DFT results

compound & symmetry & method & remark & E$_{f}$ [eV per atom] \\
\hline
ZrPd2Si2 & I4/mmm & DFT-PBEsol & - & -0.9 \\
ordered Cd$_{0.8}$Zn$_{0.2}$Se$_{0.4}$Te$_{0.6}$ & Imm2, no. 44 & DFT-PBEsol & - & -0.4 \\
ordered Cd$_{0.5}$Hg$_{0.25}$Zn$_{0.25}$Te & Pm, no. 6 & DFT-r2SCAN & - & -0.5 \\
SrO$_{4}$ & P2/m, no. 10 & DFT-PBEsol & - & -1.0 \\
Fe$_{3}$VSe$_{4}$ & P$\bar{4}$3m, no. 215 & vdW-DF-cx & - & -0.3 \\
Pd$_{2}$La$_{2}$O$_{5}$ & P4$_{2}$/m, no. 84 & r²SCAN+D3(BJ)-ATM & - & -2.4 \\
Mg$_{2}$RaS$_{2}$O & Immm, no. 71 & DFT (LDA) & doubtful: it includes the strain energy of another functional's geometry & -2.0 \\
Rb2NaIrCl6 & Fm-3m & DFT (LDA) & doubtful: it includes the strain energy of another functional's geometry & -1.5 \\
Ba$_{4}$H$_{4}$At$_{3}$Cl & I4mm, no. 107 & r²SCAN+SOC & - & -1.4 \\
ordered Cs$_{0.5}$Rb$_{0.5}$Li$_{2}$Sb & Pmm2, no. 25 & DFT-r2SCAN & - & -0.7 \\
SnNaN & P6$_{3}$mc, no. 186 & PBEsol+D3(BJ) & - & -0.4 \\
VCu$_{3}$Se$_{3}$Te & R3m, no. 160 & DFT-PBEsol & - & -0.4 \\